Simulation summary

Compound & Space group & Case & Theory & Remark & Electron effective mass [electron masses] \\
\hline
BaSrTi2O6 & P4/mmm & on the lattice of BaSrHf2O6 & revPBE & - & 0.66 \\
CsInTi2O6 & P4/mmm, tetragonal & - & PBE & - & 0.33 \\
ordered Ba0.5Sr0.5ZrO3 & Fm-3m, cubic & - & PBE & - & 0.50 \\
Ti2SiGeO8 & Immm & +1% biaxial strain in the (001) plane & PBEsol & - & 0.63 \\
ordered In0.6Al0.4As0.6P0.4 & R3m, rhombohedral & - & PBE & - & 0.04 \\
Sr2HfGeO6 & Fm-3m & - & LDA & doubtful & 0.36 \\
TlGeI3 & R3m, rhombohedral & - & r2SCAN & - & 0.33 \\
germanium monoxide & Cmc21, orthorhombic & P = 4 GPa & GLLB-SC & - & 0.35 \\
monoclinic GaAlO3 & C2/m & -1.6% uniaxial strain along [100] & PBEsol & - & 0.31 \\
NaNbS2 & P63/mmc, hexagonal & biaxially strained by +3% in the (10-10) plane & PBE & - & 0.55 \\
cubic scandium oxide & - & - & PBE & - & 1.14 \\
2H-tungsten diselenide & - & +1% (0001) biaxial strain, out-of-plane dimension fixed & LDA & - & 0.46 \\
Ba2SrTi3O9 & Cmmm, orthorhombic & biaxially strained by -1.5% in the (001) plane & PBEsol & - & 0.55 \\
CuBiS2 & Pnma, orthorhombic & biaxially strained by +3.6% in the (001) plane & PBE & doubtful: the gap is so narrow that the bands may be inverted & 0.34 \\
ZrGe3O8 & C222, orthorhombic & biaxially strained by -3% in the (100) plane & PBEsol & - & 0.40 \\
BaNCTeCl & P21/m, monoclinic & - & PBEsol & - & 1.53 \\